Computed values

Within r²SCAN on HSE06 geometries, Ga on Al's site next to Mg on Al's site in wurtzite AlN (space group P63mc) (charge 0, spin 1/2, about Cs symmetry, nucleus: N with 4 Al at 1.89 to 1.90 Å, 2.9 Å from the atom with the most spin, mean of 2 alike) (remark: in a test radical the isotropic part was over 25% off the all-electron value) is found to have an isotropic part of the nitrogen-14 hyperfine tensor of 3.69 MHz and a ¹⁴N anisotropic hyperfine constant b (A∥ = a + 2b) of 3.19 MHz. The complex formed by Al at the B position and C at the B position (Al(B)–C(B)) in h-BN (at the measured lattice, charge 0, spin 1/2, about C1 symmetry, nucleus: N with 1 C at 1.43 Å and 2 B at 1.45 to 1.49 Å, 1.43 Å from the atom with the most spin) was studied in DD-PBE0 on HSE06 geometries, where its isotropic part of the nitrogen-14 hyperfine tensor equals -4.78 MHz, its ¹⁴N anisotropic hyperfine constant b (A∥ = a + 2b) equals 1.03 MHz, its ¹⁴N quadrupole coupling constant e²qQ/h equals 2.44 MHz and its atomic spin population (Voronoi partitioning) equals 0.021 electrons. Within r²SCAN on HSE06 geometries, W at the Ga position (W(Ga)) in GaN (charge +1, spin 1, about C3v symmetry, nucleus: N with 4 Ga at 1.94 to 1.95 Å, 4.99 Å from the atom with the most spin, mean of 3 alike) (remark: in a test radical the isotropic part was over 25% off the all-electron value) is found to have an isotropic part of the nitrogen-14 hyperfine tensor of 1.23 MHz and a ¹⁴N anisotropic hyperfine constant b (A∥ = a + 2b) of 0.14 MHz.